Calculated properties

Ba2CeO4 (Pbam), temperature: 300
functional: Boltzmann equation in PET-OMat, on a structure that the potential relaxed and DFT didn't
mean phonon thermal conductivity κ_ph at room temperature from the Peierls-Boltzmann equation with a learned interatomic potential: 3.45 W m⁻¹ K⁻¹
largest eigenvalue of the κ_l tensor at room temperature (MLIP + BTE): 4.33 W m⁻¹ K⁻¹
LTC in the most thermally resistive direction at room temperature from the phonon Boltzmann equation with MLIP force constants: 2.98 W m⁻¹ K⁻¹
ratio of κ_L along the most conductive direction to that along the least conductive at room temperature (Boltzmann transport, ML interatomic potential): 1.45
mean lattice contribution to the thermal conductivity at room temperature with all elements monoisotopic (Boltzmann equation, machine-learnt potential): 3.46 W m⁻¹ K⁻¹
average phonon broadening relative to mode frequency at room temperature from the BTE with a machine-learning force field: 4.1 %

FLuS (Pnma, No. 62), temperature: 300
functional: Boltzmann equation in PET-MAD, on a structure that the potential relaxed and DFT didn't
mean phonon thermal conductivity κ_ph at room temperature from the Peierls-Boltzmann equation with a learned interatomic potential: 3.66 W m⁻¹ K⁻¹
largest eigenvalue of the κ_l tensor at room temperature (MLIP + BTE): 4.77 W m⁻¹ K⁻¹
LTC in the most thermally resistive direction at room temperature from the phonon Boltzmann equation with MLIP force constants: 2.47 W m⁻¹ K⁻¹
ratio of κ_L along the most conductive direction to that along the least conductive at room temperature (Boltzmann transport, ML interatomic potential): 1.93
mean lattice contribution to the thermal conductivity at room temperature with all elements monoisotopic (Boltzmann equation, machine-learnt potential): 3.66 W m⁻¹ K⁻¹
average phonon broadening relative to mode frequency at room temperature from the BTE with a machine-learning force field: 2.6 %

LiBiO3 (R3c), temperature: 300
functional: Boltzmann equation in PET-MAD, on a structure that the potential relaxed and DFT didn't
mean phonon thermal conductivity κ_ph at room temperature from the Peierls-Boltzmann equation with a learned interatomic potential: 9.20 W m⁻¹ K⁻¹
largest eigenvalue of the κ_l tensor at room temperature (MLIP + BTE): 10.79 W m⁻¹ K⁻¹
LTC in the most thermally resistive direction at room temperature from the phonon Boltzmann equation with MLIP force constants: 8.40 W m⁻¹ K⁻¹
ratio of κ_L along the most conductive direction to that along the least conductive at room temperature (Boltzmann transport, ML interatomic potential): 1.29
mean lattice contribution to the thermal conductivity at room temperature with all elements monoisotopic (Boltzmann equation, machine-learnt potential): 9.23 W m⁻¹ K⁻¹
average phonon broadening relative to mode frequency at room temperature from the BTE with a machine-learning force field: 2.0 %

GeLiNO (Pnma, No. 62), temperature: 300
functional: Boltzmann equation in PET-MAD, on a structure that the potential relaxed and DFT didn't
mean phonon thermal conductivity κ_ph at room temperature from the Peierls-Boltzmann equation with a learned interatomic potential: 22.00 W m⁻¹ K⁻¹
largest eigenvalue of the κ_l tensor at room temperature (MLIP + BTE): 35.91 W m⁻¹ K⁻¹
LTC in the most thermally resistive direction at room temperature from the phonon Boltzmann equation with MLIP force constants: 10.91 W m⁻¹ K⁻¹
ratio of κ_L along the most conductive direction to that along the least conductive at room temperature (Boltzmann transport, ML interatomic potential): 3.29
mean lattice contribution to the thermal conductivity at room temperature with all elements monoisotopic (Boltzmann equation, machine-learnt potential): 23.06 W m⁻¹ K⁻¹
average phonon broadening relative to mode frequency at room temperature from the BTE with a machine-learning force field: 1.5 %